First-principles data

Within r2SCAN, the lead pyrotantalate(0 4 1) surface (space group Cmc2<sub>1</sub>) is found to have a surface energy of 0.7 J/m2.
Within r2SCAN, the lithium gallium disulfide(2 1 1) surface (space group I-42d) is found to have a surface energy of 0.7 J/m2.
the GaCo<sub>3</sub>Zr<sub>3</sub>Ge<sub>2</sub>(20-21) surface (space group P-62m) was studied in r2SCAN, where its surface energy equals 1.9 J/m2.
the Ag<sub>4</sub>TeO<sub>5</sub>(0 2 -1) surface (space group P-1) was studied in r2SCAN (remark: may be polar), where its surface energy equals 0.6 J/m2.
The (210) surface of SnGe (space group Pnnm) was studied in r2SCAN, where its surface energy equals 0.9 J/m2.
The (001) surface of LiAgSn2F10·2H2O (space group P1) was studied in r2SCAN, where its surface energy equals 0.1 J/m2.
the Re<sub>2</sub>Ti<sub>2</sub>SrBa<sub>3</sub>O<sub>12</sub>(2 2 1) surface (space group Pn-3m) was studied in r2SCAN, where its surface energy equals 1.5 J/m2.
The (001) surface of TiFe4ZnSi2 (space group P4/mmm) was studied in r2SCAN, where its surface energy equals 2.2 J/m2.
The (211) surface of MgAl2Se4 (space group Pnma) was studied in r2SCAN+rVV10, where its surface energy equals 0.7 J/m2.
Within r2SCAN, the (211) surface of CsBaAs (space group F-43m) (remark: may be polar) is found to have a surface energy of 0.3 J/m2.
the ZnLa<sub>2</sub>O<sub>2</sub>(1 0 3) surface (space group I4/mmm) was studied in r2SCAN, where its surface energy equals 0.7 J/m2.
Within r2SCAN+rVV10, the MoAgCsS<sub>4</sub>(1 0 0) surface (space group P2) (remark: may be polar) is found to have a surface energy of 0.2 J/m2.
The (130) surface of Ca2Ni2O5 (space group Pbam) was studied in r2SCAN, where its surface energy equals 1.1 J/m2.
the PtIrMn<sub>2</sub>(1 1 0) surface (space group Cmmm) was studied in r2SCAN, where its surface energy equals 2.0 J/m2.
Within r2SCAN, the Ga<sub>3</sub>PtZr<sub>4</sub>(2 1 0) surface (space group Amm2) is found to have a surface energy of 1.6 J/m2.
the Co<sub>4</sub>MnTiGe<sub>2</sub>(0 0 1) surface (space group Amm2) was studied in r2SCAN, where its surface energy equals 1.8 J/m2.
the Fe<sub>3</sub>Mn<sub>5</sub>C<sub>4</sub>(0 0 1) surface (space group Amm2) was studied in r2SCAN, where its surface energy equals 2.0 J/m2.
Rb2KI2 (01-12) (space group P3m1, no. 156) was studied in r2SCAN+rVV10, where its surface energy equals 0.1 J/m2.
Within r2SCAN, CaLuCo2C2 (101) (space group P-4m2, no. 115) is found to have a surface energy of 1.6 J/m2.
the Mn<sub>2</sub>Ba<sub>2</sub>O<sub>5</sub>(1 1 0) surface (space group Ama2) was studied in r2SCAN (remark: may be polar), where its surface energy equals 1.0 J/m2.
Within r2SCAN, the strontium dioxide(1 0 1) surface (space group Immm) (remark: perhaps lowered by a distortion) is found to have a surface energy of 0.5 J/m2.
Within r2SCAN+rVV10, the In<sub>2</sub>FeCu<sub>3</sub>Te<sub>6</sub>(1 1 6) surface (space group P-4m2) is found to have a surface energy of 0.5 J/m2.
the Co<sub>3</sub>Fe(0001) surface (space group P-6m2) (alternate slab termination) was studied in r2SCAN, where its surface energy equals 2.3 J/m2.
Within r2SCAN, the CoMo(1 1 -2) surface (space group P2<sub>1</sub>/m) is found to have a surface energy of 2.6 J/m2.